DFT results

compound, system, lab value, theory, (+/0) thermodynamic transition level below the conduction band edge [eV]
6H-zinc sulfide, "aluminum atom occupying a zinc lattice site, Wyckoff site 2b, x = 1/3, y = 2/3, z = 0.17", "ZnS (phase not stated): defect level below the conduction band = 100 meV, or 0.1 eV (for Al, donor)", HSE06 hybrid DFT, 0.04